DFT results

1. YNa$_{2}$KCl$_{6}$ in No. 146, neutral Y on the Na site (Y$_{Na}$) (site 2 of 2), 30-atom simulation cell, with respect to the elemental phases: HSE (remark: doubtful: it includes the strain energy of another functional's geometry) defect formation energy 2.3 eV
2. IrNbTa$_{2}$ in No. 131, neutral Ir-site vacancy (V$_{Ir}$), 32-atom simulation cell, with respect to the elemental phases: r²SCAN defect formation energy 6.0 eV